{"compound": "tetragonal Rb₂CrCl₄", "space_group": "I4/mmm, no. 139", "method": "PBEsol+DMFT", "maximum long-time d-shell magnetic moment in the paramagnetic phase [Bohr magnetons]": 3.924, "maximum equal-time d-shell moment [Bohr magnetons]": 3.977}
{"compound": "rhombohedral Mg₂InCr₃S₈", "space_group": "R-3m, no. 166", "system": "chlorine at the sulfur position (next to 3 Cr and 1 Mg), site fraction 1/16", "method": "PBEsol+DMFT", "remark": "not the ground state", "maximum long-time d-shell magnetic moment in the paramagnetic phase [Bohr magnetons]": 3.438, "maximum equal-time d-shell moment [Bohr magnetons]": 3.604}
{"compound": "orthorhombic TiTaNi₂Al₄", "space_group": "Pmm2, no. 25", "method": "PBEsol+DMFT", "maximum long-time d-shell magnetic moment in the paramagnetic phase [Bohr magnetons]": 0.229, "maximum equal-time d-shell moment [Bohr magnetons]": 1.637, "ratio of the quasiparticle effective mass to the band mass": 1.173}
{"compound": "tetragonal TaCo₈", "space_group": "I4/mmm, no. 139", "system": "neutral vacancy on the cobalt sublattice (next to 10 Co and 2 Ta), 27-atom supercell", "method": "PBEsol+DMFT", "maximum long-time d-shell magnetic moment in the paramagnetic phase [Bohr magnetons]": 0.733, "maximum equal-time d-shell moment [Bohr magnetons]": 1.605}
{"compound": "trigonal Mg₂NiO₃", "space_group": "P-3m1, no. 164", "system": "(11-20) surface plane, 8.9 Å slab", "method": "PBEsol+DMFT", "maximum long-time d-shell magnetic moment in the paramagnetic phase [Bohr magnetons]": 1.903, "maximum equal-time d-shell moment [Bohr magnetons]": 1.929}
{"compound": "tetragonal TiNi₅Cu₂", "space_group": "I4/mmm, no. 139", "system": "neutral vacancy on the nickel sublattice (next to 8 Ni and 4 Ti), 32-atom supercell", "method": "PBEsol+DMFT", "maximum long-time d-shell magnetic moment in the paramagnetic phase [Bohr magnetons]": 0.111, "maximum equal-time d-shell moment [Bohr magnetons]": 1.614}
{"compound": "Ta5V2C7", "space_group": "R-3m", "method": "PBEsol+DMFT", "maximum long-time d-shell magnetic moment in the paramagnetic phase [Bohr magnetons]": 0.217, "maximum equal-time d-shell moment [Bohr magnetons]": 1.787}
{"compound": "hexagonal FeCo₄", "space_group": "P-6m2, no. 187", "system": "palladium at the cobalt position (site 1 of 5), 12.5% Pd-doped", "method": "PBEsol+DMFT", "maximum long-time d-shell magnetic moment in the paramagnetic phase [Bohr magnetons]": 1.936, "maximum equal-time d-shell moment [Bohr magnetons]": 2.456}
{"compound": "trigonal Co₂AgAl", "space_group": "P3m1, no. 156", "method": "PBEsol+DMFT", "maximum long-time d-shell magnetic moment in the paramagnetic phase [Bohr magnetons]": 1.299, "maximum equal-time d-shell moment [Bohr magnetons]": 1.779, "ratio of the quasiparticle effective mass to the band mass": 3.114}
{"compound": "tetragonal RuGa", "space_group": "P4/mmm, no. 123", "system": "indium at the gallium position, 12.5% In doping, -1.5% biaxial strain in the (001) plane", "method": "PBEsol+DMFT", "maximum long-time d-shell magnetic moment in the paramagnetic phase [Bohr magnetons]": 0.163, "maximum equal-time d-shell moment [Bohr magnetons]": 1.458}
{"compound": "Ti3VTe6", "space_group": "R-3", "system": "Zr substituting for Ti (6-fold site), 1 in 12", "method": "PBEsol+DMFT", "maximum long-time d-shell magnetic moment in the paramagnetic phase [Bohr magnetons]": 2.365, "maximum equal-time d-shell moment [Bohr magnetons]": 2.760}
{"compound": "tetragonal WCoGe₂Si₂", "space_group": "P4/mmm, no. 123", "system": "gallium at the silicon position, 25% Ga-doped", "method": "PBEsol+DMFT", "maximum long-time d-shell magnetic moment in the paramagnetic phase [Bohr magnetons]": 0.102, "maximum equal-time d-shell moment [Bohr magnetons]": 1.366}
{"compound": "InCr3VTe8", "space_group": "R3m", "system": "neutral Cr-on-Te antisite (next to 3 Cr and 1 In), 26-atom cell", "method": "PBEsol+DMFT", "maximum long-time d-shell magnetic moment in the paramagnetic phase [Bohr magnetons]": 4.701, "maximum equal-time d-shell moment [Bohr magnetons]": 4.737}
{"compound": "hexagonal YGaO₃", "space_group": "P6₃cm, no. 185", "system": "copper at the gallium position, site fraction 1/6", "method": "PBEsol+DMFT", "maximum long-time d-shell magnetic moment in the paramagnetic phase [Bohr magnetons]": 0.000, "maximum equal-time d-shell moment [Bohr magnetons]": 0.829}
{"compound": "rhombohedral Mg₂CoWO₆", "space_group": "R3, no. 146", "system": "nickel at the magnesium position (site 1 of 2), site fraction 1/8", "method": "PBEsol+DMFT", "maximum long-time d-shell magnetic moment in the paramagnetic phase [Bohr magnetons]": 2.842, "maximum equal-time d-shell moment [Bohr magnetons]": 2.873}
{"compound": "trigonal ZrTiNb₂N₄", "space_group": "P3m1, no. 156", "system": "neutral vacancy on the nitrogen sublattice (next to 3 Nb and 3 Zr), 32-atom supercell", "method": "PBEsol+DMFT", "maximum long-time d-shell magnetic moment in the paramagnetic phase [Bohr magnetons]": 0.140, "maximum equal-time d-shell moment [Bohr magnetons]": 1.612}
{"compound": "cubic Ti₃HfCN₃", "space_group": "Pm-3m, no. 221", "system": "tin at the hafnium position, site fraction 1/4", "method": "PBEsol+DMFT", "maximum long-time d-shell magnetic moment in the paramagnetic phase [Bohr magnetons]": 0.118, "maximum equal-time d-shell moment [Bohr magnetons]": 1.462}
{"compound": "tetragonal Sc₂CoGa", "space_group": "P4/mmm, no. 123", "system": "neutral vacancy on the scandium sublattice, 32-atom supercell", "method": "PBEsol+DMFT", "maximum long-time d-shell magnetic moment in the paramagnetic phase [Bohr magnetons]": 0.455, "maximum equal-time d-shell moment [Bohr magnetons]": 1.495}
{"compound": "trigonal Ti₂W₃C₂N₃", "space_group": "P3m1, no. 156", "method": "PBEsol+DMFT", "maximum long-time d-shell magnetic moment in the paramagnetic phase [Bohr magnetons]": 0.166, "maximum equal-time d-shell moment [Bohr magnetons]": 1.502}
{"compound": "trigonal Sc₂ZrCo₃", "space_group": "P-3m1, no. 164", "method": "PBEsol+DMFT", "maximum long-time d-shell magnetic moment in the paramagnetic phase [Bohr magnetons]": 0.341, "maximum equal-time d-shell moment [Bohr magnetons]": 1.442}
{"compound": "tetragonal IrRhNi₂", "space_group": "I-4m2, no. 119", "system": "(100) surface plane, 7.2 Å slab", "method": "PBEsol+DMFT", "maximum long-time d-shell magnetic moment in the paramagnetic phase [Bohr magnetons]": 0.369, "maximum equal-time d-shell moment [Bohr magnetons]": 1.281, "ratio of the quasiparticle effective mass to the band mass": 1.588}
{"compound": "tetragonal Ni₉In₂Sb", "space_group": "P4/mmm, no. 123", "method": "PBEsol+DMFT", "maximum long-time d-shell magnetic moment in the paramagnetic phase [Bohr magnetons]": 0.199, "maximum equal-time d-shell moment [Bohr magnetons]": 1.004}
{"compound": "BaTiO3", "space_group": "C2/m", "method": "PBEsol+DMFT", "maximum long-time d-shell magnetic moment in the paramagnetic phase [Bohr magnetons]": 0.000, "maximum equal-time d-shell moment [Bohr magnetons]": 1.208}
{"compound": "tetragonal Ag₉Al₂Sn", "space_group": "P4/mmm, no. 123", "system": "iron at the aluminum position, site fraction 1/4", "method": "PBEsol+DMFT", "maximum long-time d-shell magnetic moment in the paramagnetic phase [Bohr magnetons]": 2.877, "maximum equal-time d-shell moment [Bohr magnetons]": 2.949}